First-principles data

crystal; space group; case; theory; E_strain [meV atom⁻¹]; σ_uniaxial (tensile > 0) [GPa]
H3SBr; R3m; +1.5% uniaxial strain along [1-100]; rVV10; 0.225; 0.339